{"formula": "Ru3CuAl4", "sg": "P4/mmm", "case": "Zn substituting for Al, 12.5% Zn", "xc": "rMS-RPBEl", "mean density of states in a window of roughly ±0.4 eV centred on EF [states/eV per atom]": 0.473}